Within DFT-LDA, cubic ZrGa<sub>7</sub> [No. 225] (remark: doubtful) is found to have a density of states N(E) averaged over approximately E<sub>F</sub> ± 0.2 eV of 0.485 states/eV per atom.
Within mBEEF, tetragonal Sr<sub>2</sub>Li<sub>3</sub>Al<sub>4</sub>Si [No. 115] is found to have a density of states N(E) averaged over approximately E<sub>F</sub> ± 0.2 eV of 0.377 states/eV per atom.
cubic MnFe<sub>2</sub>Si [No. 225] (+1.5% strain along the [001] axis, no transverse cell relaxation) was studied in MS0, where its density of states N(E) averaged over approximately E<sub>F</sub> ± 0.2 eV equals 0.404 states/eV per atom, its Fermi velocity averaged over the Fermi surface equals 2.001 10⁵ m/s, its spin polarisation in the vicinity of the Fermi level equals 100 %, its maximum site-projected spin moment equals 2.532 Bohr magnetons, its strain energy E<sub>s</sub> equals -18.83 meV/atom and its uniaxial tensile stress (negative in compression) equals -2.685 GPa.
Within vdW-DF3-opt2, tetragonal Ba<sub>2</sub>Sc<sub>2</sub>P<sub>2</sub>N [No. 139] is found to have a density of states N(E) averaged over approximately E<sub>F</sub> ± 0.2 eV of 0.483 states/eV per atom.